Calculated properties

In2GaAlN4 (space group Pm); GFN1-xTB (tight binding); enthalpy of mixing ΔH<sub>mix</sub> from the Pm end members Ga<sub>3</sub>AlN<sub>4</sub> and In<sub>3</sub>AlN<sub>4</sub> -60.08 meV atom⁻¹